Simulation summary

At the r²SCAN level, interstitial Mn in HfZrO4 in Cmmm (remark: a lower state may be missing) shows a local moment on the Mn atom (charge +3, in its PAW sphere) of 3.61 μB, a local moment on the Mn atom (charge +2, in its PAW sphere) of 4.34 μB and a local moment on the Mn atom (charge +1, in its PAW sphere) of 3.83 μB.